O2 P2 Te1 in I4/mmm, no. 139; r2SCAN; volume per atom: 14.3 Å3/atom
C3 Hf1 Nb1 Ta1 in P3m1, no. 156, -1.2% biaxial strain in the (11-20) plane; PET-MAD-S 1.6 (machine-learned potential); volume per atom: 11.4 Å3/atom